DFT results

Crystal, System, Method, Remark, Chemisorption or physisorption energy (negative if bound) [eV], Change in adsorption energy relative to the clean surface (positive = weaker binding) [eV]
Si2Cl6 adsorbed on Si-terminated PtSi(011) (axes b < a < c) precovered with 3.8 CH2CHCH2 per nm², in-plane cell area 1.58 nm², RPBE//rev-vdW-DF2, the same calculation in rev-vdW-DF2 missed its lab check on clean surfaces, 0.46, 0.11